formula; space group; system; method; remark; result; observed
Fe2CuAuO4; P-6m2, no. 187; +2.4% biaxial strain in the (0001) plane, other dimensions held; SCAN+rVV10; -; net spin moment 1.2 Bohr magnetons per atom; -
B2AsSb; R3m, no. 160; -; r2SCAN meta-GGA; -; "G_VRH 106.9 GPa; E_Hill 246.5 GPa; elastic tensor component C11 267.6 GPa; elastic tensor component C12 47.07 GPa; elastic tensor component C13 35.29 GPa"; -
Re2MnO8; P-3m1, no. 164; -; LDA+U; not the ground state; net spin moment 0.5 Bohr magnetons per atom; -
PbCa2Ba; Cmcm, no. 63; -; r2SCAN-L; -; computed VBM–CBM gap 0.0 eV; -
CdMg2Te3; I4/mmm, no. 139; -; HSE06 hybrid DFT; -; cell volume per atom 27 A^3/atom; -
Kr; Fm-3m, no. 225; -; M08-SO; -; computed VBM–CBM gap 9.9 eV; Kr (solid, Fm-3m): band gap 11.6 eV (single crystal)
Ge3Sn2Se5; I4/mmm, no. 139; -; PET-OMat-S (machine-learned potential); -; cell volume per atom 25 A^3/atom; -
Bi4Zr5; P6_3/mcm, no. 193; -; PET-MAD-S 1.6 (machine-learned potential); -; compression modulus 93 GPa; -
CsRb2MnO4; I-4; -; GW (G0W0@r2SCAN); -; computed VBM–CBM gap 3.0 eV; -
Y2Ni3SnGe4; P-4m2; on the lattice of Y2Ni3AlGe4; r2SCAN meta-GGA; -; "mean nearest-neighbor separation 2.486 Å; mean distance d_avg of the 8 nearest atoms from the Sn site 2.712 Å"; -
Ni15CoFe4; P4/mmm, no. 123; -; HSE06 hybrid DFT; -; net spin moment 1.4 Bohr magnetons per atom; -
Ru4MoHf5; P4/mmm, no. 123; -; PBEsol+SOC; -; computed VBM–CBM gap 0.0 eV; -